Calculated properties

## NiCu2 (Immm), neutral C interstitial, 27-atom cell
GGA-PBEsol results
remark: doubtful
DOS within ~0.4 eV of EF: 0.707 states/eV per atom

## Mg2CdZnO4 (P4/mmm)
PBE+U results
cell volume per atom: 10.9 Å³/atom

## ScBSe₃ (I4̄m2), Si on the B site, at a (001) biaxial strain of -1.5% (ordered structure's axes), site fraction 1/5
DFT-LDA results
DOS within ~0.4 eV of EF: 0.176 states/eV per atom

## ordered Cd₀.₇₅Zn₀.₂₅Te₀.₂₅Se₀.₇₅ (R3m)
GGA-PBEsol results
me*: 0.06 m₀

## Ni₂YB₂C (100) (I4/mmm), 7.0-Å-thick slab
r2SCAN meta-GGA results
DOS within ~0.2 eV of EF: 0.432 states/eV per atom

## Nb₂W₂C₃ (I4/mmm), neutral O interstitial, 35 atoms per supercell
GGA-PBEsol results
maximum atomic displacement in the host lattice: 0.162 Å

## rock-salt LiCl (Fm-3m), (001) surface, 15.4 Å film
GGA-PBE results
ionisation energy: 7.05 eV

## Rh₂LaAs₂ (100) (P4/nmm), 8.7-Å-thick slab
GGA-PBE results
mean nearest-neighbour distance: 2.577 Å
z_max − z_min of the slab's atomic positions: 7.082 Å
minimum interatomic distance: 2.418 Å